| compound | system | functional | remark | permeation activation energy EP (maximum along the most favorable pathway through the glass, measured from the free gas) [eV] | diffusion energy barrier ΔE_diff (top of the easiest pathway through the glass, with the lowest-energy site as zero) [eV] |
|---|---|---|---|---|---|
| borophosphosilicate glass (Si28B6P4O75, B:P:Si = 3:2:14) | one HF molecule, bottleneck in one cell, ring of 9 Si + 2 B + 2 P + 13 O, center 2.33 Å from the closest atom of the pristine glass, closest contact d(H–O) = 1.65 Å | rev-vdW-DF2 on r²SCAN+rVV10 geometries | not checked against measurements; the glass is a bond-switching model; for the intact gas, which may also react with the glass | -0.05 | 0.73 |